First-principles data

r2SCAN, with faces that PET-OMat relaxed and DFT didn't predicts that tetragonal Ba1 F1 Rh1 Sb1 (P4/nmm, #129) (face: (0 0 1)) has an E_f of a 5 nm particle (ML-relaxed slabs, no DFT relaxation) of -1.990 eV atom⁻¹. r2SCAN, with faces that PET-OMat relaxed and DFT didn't gives SrTa2O6 (P4/mmm) an E_f of a 5 nm particle (ML-relaxed slabs, no DFT relaxation) of -3.173 eV atom⁻¹. r2SCAN, with faces that PET-OMat relaxed and DFT didn't predicts that orthorhombic Cu2 Na1 P1 (Cmcm, #63) has an E_f of a 5 nm particle (ML-relaxed slabs, no DFT relaxation) of -0.226 eV atom⁻¹. r2SCAN+rVV10, with faces that PET-OMat relaxed and DFT didn't predicts that monoclinic Ca1 Ni3 O6 (C2/m, #12) (face: (0 0 1)) has an E_f of a 5 nm particle (ML-relaxed slabs, no DFT relaxation) of -1.489 eV atom⁻¹.